* Ca2LaNbO6 (C2/m): SevenNet-0 (machine-learned potential) G_Hill 47.38 GPa, E_Hill 125.7 GPa, isotropic Poisson ratio (VRH) 0.326, polycrystalline longitudinal elastic wave velocity v_l 6.308 km/s, polycrystalline shear wave velocity 3.203 km/s, Debye temperature from elastic wave velocities 436.6 K
* FeCo7 intermetallic (P4/mmm, No. 123): rMS-RPBEl (remark: doubtful: it includes the strain energy of another functional's geometry) energy relative to the Fm-3m phase 5.35 meV per atom
* Zr3NbMn4 intermetallic (Pmmm, No. 47): r2SCAN electronic DOS in a window of about ±0.2 eV centered on the Fermi energy 0.856 states/eV per atom, DOS spin polarization near E_F -67.19 %, maximum spin magnetic moment on a single atom 0.929 Bohr magnetons
* ordered Sc4.5Al1.5N (P-3m1, No. 164), at p = 16 GPa: PBEsol (remark: doubtful: the average over energy may be far from the value at the Fermi level itself, and can even change the other way) electronic DOS in a window of about ±0.4 eV centered on the Fermi energy 0.650 states/eV per atom